First-principles data

According to r2SCAN on r2SCAN+rVV10 geometries, the reaction Si-N + H2O → Si-OH + H-N of one molecule with one Si-N bond in a-SiCN:H (21 at.% H, Si46N32C26H28) (attack on Si bonded to 1 N and 3 C, at one 1.84 Å bond chosen for a low-energy TS, the leaving N linking 3 Si with angles of 84° and 132° to that bond) (remark: barely checked against measurements; the glass is a bond-switching model; this glass's gap and easiest reactions may be those of defects; probably about 0.2 eV too low, to judge by coupled cluster on molecules) has a transition state energy E_TS (referenced to the free gas and pristine glass) of 0.21 eV and an activation barrier ΔE‡ referenced to the molecule's most stable precursor state at the bond of 0.45 eV.
According to HSE06 (partly with r2SCAN force constants) + T-matrix and Boltzmann transport, a Si-for-Ga substitution (SiGa) in beta-Ga2O3 (C2/m, no. 12) (tetrahedral Ga site, +1 charge state, free-carrier scattering neglected, defect concentration 1 × 10²⁰ cm⁻³, T = 300 K, RTA) (remark: the same calculation in r2SCAN missed its lab check on dopants that give free carriers; the defect's scattering is probably a little low) has a ν at 50% cumulative κ_L of 2.1 THz and a phonon MFP at 50% thermal conductivity accumulation of 77 nm.
According to DD-r2SCAN, a N-for-O substitution (NO) in orthorhombic HfO2 (Pca2_1, no. 29) (lowest-energy configuration for each charge state) (remark: not checked against measurements) has a lowest principal elastic dipole moment at charge -1 and E_F = E_v (positive sign: defect expands the lattice) of 1.1 eV, an intermediate principal component of the defect elastic dipole in charge state -1, Fermi energy at the valence-band maximum, positive for a defect that expands the host of 5.7 eV and a highest elastic dipole principal value for the defect with charge -1, Fermi level at the top of the valence band (expansion positive) of 6.2 eV.
According to HSE06 on r2SCAN geometries, an O vacancy (charge +1; the missing O was bonded to 3 In and 1 Ga; nearest metals Ga at 1.8 Å, In at 2.3 Å, In at 2.5 Å, In at 2.7 Å and Ga at 3.3 Å) in amorphous InGaZnO4 of low density (5.53 g/cm³) (remark: not checked against measurements; a learned potential made the glass; this form is never the stable one in HSE06) has a root-mean-square width of the entire electron spin resonance spectrum arising from indium, gallium and hydrogen hyperfine interactions of 116.9 mT, a square root of the second central moment of the full EPR spectrum due to In, Ga and H hyperfine interactions without the nucleus contributing most of 12.1 mT and a participation ratio (PR) of the spin density as a fraction of a roughly 170-atom cell of 0.024.
At the CCSD(T)//ωB97X-D3(BJ) level, the gas-phase dissociative electron attachment e⁻ + MeSH → CH3 + SH⁻ (parent molecule: methanethiol) (remark: not checked against measurements) shows a thermochemical onset at 0 K of 0.85 eV.
According to RPBE//rev-vdW-DF2, the reaction chain-C6* → CCCCC* + C* on Si-terminated MnP-type RhSi(011) (axes b < a < c) (chain-C6: a chain of bare carbon atoms) (remark: not checked against measurements) has a reaction energy for separately adsorbed reactants and products of 1.21 eV.
At the r2SCAN ΔSCF on r2SCAN+rVV10 geometries level, a surface Si atom (bonded to 4 O, and to N of the adsorbate; 1.5 Å below the adsorbate-free surface's top heavy atom) beside intact adsorbed trisilylamine on dehydrated amorphous SiO2 with strained, exposed Si sites and 1.4 free OH/nm² (at a coverage of 0.69/nm²) (remark: its lab check passed, but had no case like this; one small patch, and a learned potential made the glass; the surface is metastable, as it has a lower form; at best metastable, as a reacted form is lower) shows a Si 2p3/2 binding energy (referenced to the vacuum level of the adsorbate-free surface, calibrated to one measured line) of 109.27 eV, a Si 2p3/2 binding energy shift relative to the substrate peak of 0.46 eV, an initial-state Si 2p3/2 chemical shift referenced to the substrate signal of 0.89 eV and a final-state contribution to the Si 2p3/2 core-level shift relative to the substrate peak of -0.43 eV.
According to harmonic transition-state theory on RPBE//rev-vdW-DF2, the dissociation of adsorbed O3 into adsorbed O2 and O on Rh(211) (remark: it probably has a faster way to split; no saddle, as the path falls straight to the products) has a decadic logarithm of the forward rate coefficient in s⁻¹ at 200 °C of 6.2, a decadic logarithm of the forward rate coefficient in s⁻¹ at 300 °C of 7.2, a decadic logarithm of the forward rate coefficient in s⁻¹ at 400 °C of 7.8, a common logarithm of the rate constant of the back reaction in s⁻¹ per site, at 300 °C and unit coverages of -15.6 and a log10 of the fraction of gas-phase collisions with the surface that lead to reaction at 300 °C of 0.0.
According to RPBE//r2SCAN+rVV10, the reaction HfCl4 → HfCl3* + Cl* (dissociative adsorption) on Ru(0001)-(2×2)-O surface (0.25 ML, hcp sites) (1.01 nm² surface cell) (remark: r2SCAN+rVV10 missed its lab check on barriers) has a forward reaction barrier from the adsorbed state of 0.27 eV, an energy of the transition state above the separated reactants of -0.05 eV and a reverse activation barrier E_a(rev) of 0.26 eV.
At the RPBE//rev-vdW-DF2 level, CO2 adsorbed on Mo(321) (remark: the same calculation in rev-vdW-DF2 missed its lab check on binding energies) shows a ΔG_ads (harmonic approximation, 200 °C, 10 Pa) of 0.08 eV, a ΔG_ads (harmonic approximation, 300 °C, 10 Pa) of 0.33 eV and a ΔG_ads (harmonic approximation, 400 °C, 10 Pa) of 0.58 eV.
At the rev-vdW-DF2//r2SCAN+rVV10 level, the reaction N-H* + Si2H6 → N-SiH2(SiH3)* + H2 on a-Si3N4 with 4.3 NH2/nm² and 4.3 NH/nm² (1.16 nm² supercell) (remark: r2SCAN+rVV10 missed its lab check on barriers; a lower path may exist; its edge-sharing tetrahedra may be unusually reactive; one patch of a glass that a learned potential made; the slab has a lower form) shows a transition-state energy relative to the adsorbed state of 1.34 eV and a saddle-point energy relative to the isolated reactants of 0.88 eV.
At the PBEsol ΔSCF on r2SCAN+rVV10 geometries level, a Hf atom (bonded to 4 Cl, and to O of the surface) of intact adsorbed HfCl4 on Ir(111) surface with a 1/4 ML (2×2) oxygen overlayer in fcc hollow sites (at a coverage of 0.98/nm²) (remark: its lab check passed, but had no case like this; its calibration, in a metal, may not carry over; less sure for a transition metal in a compound) shows a Hf 4f7/2 binding energy (referenced to the Fermi level, calibrated to one measured line) of 15.88 eV.
According to transition-state theory on HSE06-D3(BJ)//r2SCAN+rVV10, the reaction C2H3O2* + H2 → AcOH + H* at a full inhibitor layer of acetic acid (bound by AcOH + OH* → C2H3O2* + H2O; 3.9 per nm²) on a-Ta2O5 with a surface OH coverage of 4.7 per nm² (1.27 nm² slab cell, gas phase at 10 Pa) (remark: r2SCAN+rVV10 missed its lab check on layers' densities and losses; one patch of a glass that a learned potential made; the loss may only thin the layer; the reference surface relaxed to a lower form; the slab has a lower form) has a log10 of the net turnover frequency in s⁻¹ at 150 °C, neglecting competing reactions of -14.4, a log10 of the net turnover frequency in s⁻¹ at 250 °C, neglecting competing reactions of -10.3, a log10 of the net turnover frequency in s⁻¹ at 350 °C, neglecting competing reactions of -7.5 and a log10 of the net turnover frequency in s⁻¹ at 450 °C, neglecting competing reactions of -5.6.
At the r2SCAN+rVV10 level, TaCl5 adsorbed on clean copper (111) surface (0.88 nm² supercell) shows a minimum Ta(molecule)–Cu(surface) distance of 2.52 Å, a minimum Cl(molecule)–Cu(surface) distance of 2.42 Å, a largest relative Ta–Cl bond length change (elongation) in the adsorbed molecule of 10 % and a net QTAIM (Bader) charge of the adsorbed species of -0.60 e.
According to ωB97M-V//ωB97X-D3(BJ), the dissociation of Rh(PF3)4⁺ into Rh(PF3)3 and PF3⁺ in the gas phase (remark: not checked against measurements) has a 0 K dissociation energy of 5.79 eV.
According to r2SCAN+rVV10, a (10-10) slab in vacuum with 7 cation layers cleaved from bulk wurtzite AlN (space group P6_3mc) (without adsorbed species) (remark: not checked against measurements) has a polar displacement in the middle of the film as a fraction of the bulk value, along the bulk displacement direction of 100 %, a magnitude of the in-plane relative cation–anion displacement in the middle of the slab of 0.590 Å and a size of the out-of-plane polar shift between the cation and anion sublattices in the middle of the film of 0.000 Å.
At the rev-vdW-DF2//r2SCAN+rVV10 level, the reaction RuO4 → RuO3* + O* at a full inhibitor layer of butylphosphonic acid (bound by BuPO3H2 → PC4H10O3* + ½ H2; 5.6 per nm²), less one molecule per cell, on clean (100)-oriented TiN surface (1.78 nm² supercell) (remark: not checked against measurements; a surface atom is drawn up, over an unknown barrier; its electronic state is in doubt) shows a reaction energy before product desorption, relative to the separated reactants of -2.66 eV.
At the scalar-relativistic MP2 level, a two-atom system of uncharged Cs and La in free space (lowest electronic state found, relative to the separated-atom limit) (remark: not checked against measurements; less sure, as one determinant describes the pair poorly) shows an interaction energy ΔE_int at 2.8 Å of 0.634 eV.
At the PW6B95-D3(BJ)//ωB97X-D3(BJ) level, the gas-phase reaction SiCl(CH3)3 + SiF(OH)(OSiH3)2 → Si(CH3)3(OSiF(OSiH3)2) + HCl (second reactant: a molecular model of a silanol beside a fluoride; surface modeled: silica) (remark: not checked against measurements) shows an enthalpy change of the reaction at 298 K of -20.8 kJ mol⁻¹.
According to ωB97M(2)//PBE0-D3(BJ), the gas-phase reaction GaMe2(OtBu) → GaMe2(OH) + Me2C=CH2 (remark: not checked against measurements) has a one-step enthalpic barrier at 298 K of 251.4 kJ mol⁻¹.
According to HSE06 ΔSCF, an O atom (bonded to 2 Si at 1.62 Å with an angle of 147°; 3.3 Å from the defect's centre; 2.5 Å into the amorphous SiO2 from the Si/SiO2 interface at the channel's upper face) at a Si dangling bond (backed by two Si and one O) with added OH (charge 0; 0.2 Å into the amorphous SiO2 from the Si/SiO2 interface at the channel's upper face) in a stack of HfO2/SiO2 on Si(001) (remark: atoms' shifts narrowly missed their lab check; one small model of the interface) has a ΔBE (O 1s, same atom, with defect minus without) of 0.15 eV.
According to ωB97M-V//ωB97X-D3(BJ), the gas-phase dissociation TaCpCl4⁺ → TaCpCl3 + Cl⁺ (remark: not checked against measurements) has a 0 K dissociation energy of 7.01 eV.
According to ωB97M-V//ωB97X-D3(BJ), the gas-phase dissociative electron attachment e⁻ + SiCl2(NH3) → SiCl2⁻ + NH3 (remark: not checked against measurements) has a thermochemical onset at 0 K of -0.23 eV.
At the r2SCAN+rVV10 level, a C atom (bonded to 2 H and 2 C; C-C 1.52 to 1.53 Å) of intact adsorbed HexSH on bare W(110) (coverage 0.88 per nm²) (remark: at best metastable, as a reacted form is lower) shows a d_C-H of 1.10 Å and a vertical offset Δz from the highest non-H atom of the pre-adsorption surface of 4.5 Å.